Computed values

Cd2STe (Pmn21), at 1.5 GPa by DFT-PBEsol (remark: without LO-TO splitting) -> maximum zone-center phonon frequency (no LO-TO splitting) 281 cm⁻¹
Cd2Al2Se5 (cadmium aluminum selenide) (P-3m1) by HSE06+D3 -> softest optical mode frequency at q = 0 (negative if unstable) 32.09 cm⁻¹
CdN6 (cadmium nitride) (C2), at 15 GPa by DFT (r2SCAN) -> crystallographic density Dx 4.432 g/cm^3, average nearest-neighbor distance 1.302 Å, dilatation ΔV/V -26.55 %; vs measured: CdN6 (orthorhombic, Pbca) at ambient pressure: density 3.24 g/cm³ (298 K)
Al2PSb (P3m1), at 2 GPa by DFT (r2SCAN) -> lattice parameter a 4.062 Å, lattice constant c 6.732 Å, crystallographic density Dx 3.567 g/cm^3, average nearest-neighbor distance 2.434 Å, min. P–1NN distance 2.361 Å, longest P–neighbour distance in the first coordination sphere 2.439 Å